Computed values

PET-MAD-S 1.6+D3(BJ) (machine-learned potential) predicts that the scandium indium gallium nitride ScInGaN3 (Cm, no. 8) has a formation energy of -0.8 eV per atom.
SevenNet-l3i5 (machine-learned potential) gives the Mn-Ni-Al compound MnNiAl2 (P4/mmm, no. 123) a formation energy of -0.5 eV per atom.
DFT (PBEsol) predicts that the gallium aluminum arsenide GaAlAs2 (Cm, no. 8) has a formation energy of -0.4 eV per atom.
DFT (PBEsol) gives the tantalum tungsten molybdenum phosphide TaWMo2P4 (Amm2, no. 38) a formation energy of -0.7 eV per atom.
DFT-LDA predicts that the yttrium scandium indium nitride YSc2In2N5 (Imm2, no. 44) has a formation energy of -1.3 eV per atom.
r2SCAN meta-GGA gives HfZrGeTiO8 (I-4, no. 82) (remark: doubtful: it includes the strain energy of another functional's geometry) a formation energy of -3.2 eV per atom.
r2SCAN meta-GGA gives Si2SbAs3O14 (P3) (remark: doubtful) a formation energy of -1.7 eV per atom.
AM05 gives SnGe5Si10 (P1) a formation energy of 0.0 eV per atom.
PW91 gives the titanium tantalum niobium carbide TiTa3NbC5 (R3m, no. 160) (remark: doubtful: it includes the strain energy of another functional's geometry) a formation energy of -0.8 eV per atom.
DFT (PBEsol) predicts that Cd4SSeTe2 (Pmm2) has a formation energy of -0.5 eV per atom.
PBE+D3(BJ) gives Bi4Sb4Se3S3Te6 (Pm, no. 6) a formation energy of -0.3 eV per atom.
r2SCAN meta-GGA gives NbTaAl2Sr4O12 (I4/mmm, no. 139) a formation energy of -3.3 eV per atom.
PBE+D3(BJ) predicts that the zirconium tin selenide ZrSnSe4 (C2/m, no. 12) has a formation energy of -0.8 eV per atom.
TPSS predicts that the tantalum niobium vanadium nitride TaNbVN3 (Amm2, no. 38) (remark: doubtful: it includes the strain energy of another functional's geometry) has a formation energy of -1.2 eV per atom.
PBE+D3(BJ) gives a 2D sheet of zirconium tin selenide ZrSn3Se8 (P-3m1, no. 164) (1 layer) a formation energy of -0.5 eV per atom.
DFT (PBEsol) predicts that the Be-Ti-V compound Be4TiV (F-43m, no. 216) has a formation energy of -0.2 eV per atom.